Simulation summary

We ran GGA-PBEsol on a 3-atom Ag cluster on bare RuAl(110) (lowest flat-lying form) and found that its smallest Ag-Ag separation within the cluster is 2.84 Å, its shortest bond length to surface Al is 2.59 Å, its total Bader charge of the cluster is -0.55 e, its Σm_Hirshfeld over the cluster atoms (spin only) is 0.0 Bohr magnetons and its E_adh, frozen free-cluster reference (positive = bound) is 6.10 eV.